Calculated properties

LDA predicts that Sr3CdIrO6 (space group R-3c) (+1.6% biaxial strain in the (0001) plane) (remark: doubtful) has a density of states within about 0.4 eV of the Fermi level of 0.366 states/eV per atom, a spin polarisation near the Fermi level of -31.10 % and an energy relative to the unstrained cell of 4.654 meV/atom.
r2SCAN gives Cu1 Mn3 N1 (space group #115) a density of states within about 0.4 eV of the Fermi level of 0.500 states/eV per atom and a largest spin moment on one atom of 3.486 μB. As measured, Cu1 Mn3 N1 (tetragonal, P4/mmm) has an ordered moment of 1.12 μB (for Mn, Mn III site, approximate).
LDA gives ordered ZrS0.25Se1.5Te0.25 (space group #156) ((0001)-plane biaxial strain: -0.5%) a density of states within about 0.4 eV of the Fermi level of 0.188 states/eV per atom.
revTPSS predicts that HfMo5CN5 (space group P3m1) has a density of states within about 0.4 eV of the Fermi level of 0.404 states/eV per atom.
PBEsol predicts that Co3 Ru1 Si8 (space group #166) (at a pressure of 4 GPa) has a density of states within about 0.4 eV of the Fermi level of 0.341 states/eV per atom.
PBEsol predicts that simple cubic Bi (space group Pm-3m) (remark: doubtful) has a density of states within about 0.4 eV of the Fermi level of 0.637 states/eV per atom.
r2SCAN+rVV10 gives ordered Hf0.5Zr0.5TaS4 (space group #10) a density of states within about 0.4 eV of the Fermi level of 0.335 states/eV per atom.
PBEsol gives Co6 Ge6 Zr1 (space group #191) ((0001)-plane biaxial strain: +3%) a density of states within about 0.4 eV of the Fermi level of 0.788 states/eV per atom.
LDA predicts that Pt3Pd4NiSi8 (space group Pm) (at 6 GPa) has a density of states within about 0.4 eV of the Fermi level of 0.251 states/eV per atom.
rev-vdW-DF2 gives ordered Zr0.5Ti0.5Nb2N3 (space group #5) ((001)-plane biaxial strain: +1.6%) a density of states within about 0.4 eV of the Fermi level of 0.394 states/eV per atom.
PBE+D3(BJ) gives ordered Si1.5Ge0.5C (space group #25) ((010)-plane biaxial strain: +1.6%) (remark: doubtful) a density of states within about 0.4 eV of the Fermi level of 0.141 states/eV per atom.
PBE gives C4 Ta5 Ti3 (space group #156) (-1.5% strain along [0001], no Poisson relaxation) (remark: doubtful: the average over energy may be far from the value at the Fermi level itself, and can even change the other way) a density of states within about 0.4 eV of the Fermi level of 0.608 states/eV per atom.
r2SCAN predicts that Co1 Ir1 Ni2 Si8 (space group #166) (uniaxial strain ∥ [0001]: -1%) has a density of states within about 0.4 eV of the Fermi level of 0.181 states/eV per atom.
PBEsol gives CuO2 (space group Fd-3m) a density of states within about 0.4 eV of the Fermi level of 0.794 states/eV per atom and a largest spin moment on one atom of 0.316 μB.
PBE gives C1 Hf3 N2 (space group #12) (C2/m site ordering, fraction of unlike pairs = 39%) a density of states within about 0.4 eV of the Fermi level of 0.252 states/eV per atom and an energy relative to the C2/m order with 44% unlike pairs of 6.196 meV/atom.
PBE predicts that GdCo4B4 (space group P42/nmc) has a density of states within about 0.4 eV of the Fermi level of 0.624 states/eV per atom, a spin polarisation near the Fermi level of -0.71 % and a largest spin moment on one atom of 6.764 μB.